DFT results

reaction H2* → 2 H* on Ru(0001) precovered with 0.6 cymene per nm², 1.59 nm² cell, cymene: p-cymene / harmonic transition-state theory on RPBE//rev-vdW-DF2 / log10 k_b (s⁻¹ per site, unit coverages) at 300 °C 8.5 / log10(s_r) at 300 °C, with s_r the reactive sticking coefficient without blocking by the layer -0.1